{"formula": "a single Ti adatom on Ag(111) under 3% of biaxial tension", "xc": "r2SCAN+rVV10", "nearest-neighbour distance to Ag at the saddle point for the most facile hop [Å]": 2.67, "adatom height at the transition state of the easiest hop, relative to the clean surface's outermost atom [Å]": 2.02, "Bader charge at the saddle point of the lowest-barrier hop [e]": 0.83, "unsigned Hirshfeld spin moment of the adatom in the transition state for the easiest hop [μB]": 2.36}